LC-ωPBE-D3(BJ)/SMD//B3LYP-D4 predicts that the aqueous cleavage of the Sc-O bond of ScCl2(H2O)-OSc(OH)2(H2O) (a cluster model of Sc2O3) by OH⁻ (3 further explicit waters, etchant at 1 mol/L, hydrolysis) (remark: this method missed its lab check; includes the metal's uptake of water; the metal may hold too few waters; forms with a further bridge, which can be much lower, were left out) has a Gibbs energy change ΔG for forming the prereaction complex from the separated reactants at 25 °C of -122.6 kJ mol⁻¹, a Gibbs free energy of activation for Sc–O bond cleavage at 25 °C relative to the separated reactants of -72.5 kJ mol⁻¹ and a Gibbs free energy of the product complex relative to the separated reactants at 25 °C of -88.8 kJ mol⁻¹.

LC-ωPBE-D3(BJ)/SMD//B3LYP-D4 gives the aqueous cleavage of the Si-O bond of Si(NH2)3-OSiH3 (a cluster model of silicon oxynitride) by HF with H3PO4 (3 further explicit waters, etchant at 1 mol/L, its parts already together, associative path) (remark: this method missed its lab check) a Gibbs energy change ΔG for forming the prereaction complex from the separated reactants at 25 °C of -14.8 kJ mol⁻¹, a Gibbs free energy of the first transition state (Si-F bond formation and H transfer) relative to the separated reactants at 25 °C of -5.0 kJ mol⁻¹, a free-energy difference at 25 °C (first intermediate, an adduct, minus separated reactants) of -63.2 kJ mol⁻¹, a ΔG‡(TS2, H transfer) measured from the separated reactants at 25 °C of -63.6 kJ mol⁻¹, a free energy of intermediate 2 (an adduct) with respect to the isolated reactants at 25 °C of -88.4 kJ mol⁻¹ and a relative free energy ΔG of the adduct INT3 at 25 °C with the separated reactants as reference of -62.8 kJ mol⁻¹.

ωB97M-V/C-PCM//B3LYP-D4 gives the HF2⁻/NH4⁺ etching of the Si-H bond of the SiH2(GeH3)-H cluster (model for SiGe) in water (3 additional explicit water molecules, 1 M preassociated etchant, associative pathway) (remark: this method missed its lab check) a Gibbs energy change ΔG for forming the prereaction complex from the separated reactants at 25 °C of 38.0 kJ mol⁻¹, a Gibbs free energy of the first transition state (Si-F bond formation and 2 H transfers) relative to the separated reactants at 25 °C of 79.0 kJ mol⁻¹, a Gibbs energy of the addition intermediate at 25 °C measured from the isolated reactants of 63.0 kJ mol⁻¹, a free energy of the Si–H cleavage/H-transfer transition state TS2 at 25 °C relative to the reactants at infinite separation of 79.9 kJ mol⁻¹ and a Gibbs free energy of the product complex relative to the separated reactants at 25 °C of -53.0 kJ mol⁻¹.

ωB97M-V/SMD//B3LYP-D4 predicts that the reaction of Si(NHSiH3)2(NH2)-NH2 (Si3N4 cluster model) with two HF in water to break the Si–N bond (3 additional explicit water molecules, 1 M preassociated etchant, associative pathway) (remark: this method missed its lab check) has a Gibbs energy change ΔG for forming the prereaction complex from the separated reactants at 25 °C of -12.8 kJ mol⁻¹, a Gibbs free energy of the first transition state (Si-F bond formation and H transfer) relative to the separated reactants at 25 °C of 5.2 kJ mol⁻¹, a free-energy difference at 25 °C (first intermediate, an adduct, minus separated reactants) of -42.4 kJ mol⁻¹, a free energy at 25 °C of the second activated complex (2 hydrogen transfers) relative to the sum of the individual reactant free energies of -41.0 kJ mol⁻¹, a free energy of intermediate 2 (an adduct) with respect to the isolated reactants at 25 °C of -74.3 kJ mol⁻¹ and a ΔG(separated reactants → Si-N cleavage TS3) at 25 °C of -40.0 kJ mol⁻¹.

r²SCAN-D4/SMD//B3LYP-D4 predicts that the aqueous cleavage of the Ge-O bond of Ge(OH)3-OGe(OH)3 (a cluster model of GeO2) by H3PO4 (2 further explicit waters, etchant at 1 mol/L, associative path) (remark: this method missed its lab check) has a Gibbs energy change ΔG for forming the prereaction complex from the separated reactants at 25 °C of -8.6 kJ mol⁻¹, a ΔG of TS1 for Ge-O bond formation at 25 °C with respect to the separate reactants of 16.9 kJ mol⁻¹, a free-energy difference at 25 °C (first intermediate, an adduct, minus separated reactants) of 3.9 kJ mol⁻¹, a ΔG‡(TS2, H transfer) measured from the separated reactants at 25 °C of 17.4 kJ mol⁻¹, a free energy of intermediate 2 (an adduct) with respect to the isolated reactants at 25 °C of 13.7 kJ mol⁻¹ and a ΔG(separated reactants → Ge-O cleavage TS3) at 25 °C of 19.9 kJ mol⁻¹.

PBE0-D3(BJ)/SMD//B3LYP-D4 gives the attack of H3PO4 on Si(OH)3-OSn(OH)3 (a cluster representing tin silicate) that breaks the Si–O bond in water (3 extra explicit H2O, [etchant] = 1 M, associative pathway) (remark: this method missed its lab check; includes the metal's uptake of water; the metal may hold too few waters; forms with a further bridge, which can be much lower, were left out) a Gibbs energy change ΔG for forming the prereaction complex from the separated reactants at 25 °C of -43.4 kJ mol⁻¹, a free-energy difference at 25 °C (first intermediate, an adduct, minus separated reactants) of -8.6 kJ mol⁻¹ and a relative free energy ΔG of the adduct INT3 at 25 °C with the separated reactants as reference of 4.5 kJ mol⁻¹.

ωB97M-V/SMD//B3LYP-D4 predicts that N(CH3)4⁺-assisted Si–Ge cleavage by aqueous OH⁻ in the Si(GeH3)3-GeH3 model of SiGe (3 additional explicit water molecules, 1 M preassociated etchant, associative pathway) (remark: this method missed its lab check) has a Gibbs energy change ΔG for forming the prereaction complex from the separated reactants at 25 °C of 26.5 kJ mol⁻¹, a ΔG of TS1 for Si-O bond formation at 25 °C with respect to the separate reactants of 44.1 kJ mol⁻¹, a free-energy difference at 25 °C (first intermediate, an adduct, minus separated reactants) of 29.0 kJ mol⁻¹, a G(INT2) − G(separated reactants) at 25 °C (bond broken, new group on the center) of 19.5 kJ mol⁻¹, a G(TS3, H transfer) − G(isolated reactants) at 25 °C of 28.1 kJ mol⁻¹ and a Gibbs free energy of the product complex relative to the separated reactants at 25 °C of -45.0 kJ mol⁻¹.

PBE0-D3(BJ)/SMD//B3LYP-D4 predicts that the aqueous cleavage of the Si-N bond of Si(SiH3)3-NHSiH3 (a cluster model of silicon-rich nitride) by water (helped by H3PO4) (1 M etchant, +3 explicit H2O, direct reaction, no adduct formed) (remark: this method missed its lab check) has a Gibbs energy change ΔG for forming the prereaction complex from the separated reactants at 25 °C of 28.5 kJ mol⁻¹, a ΔG‡ relative to separated reactants (Si-O forming, Si-N breaking, H transfer, 25 °C) of 44.8 kJ mol⁻¹ and a Gibbs free energy of the product complex relative to the separated reactants at 25 °C of -17.1 kJ mol⁻¹.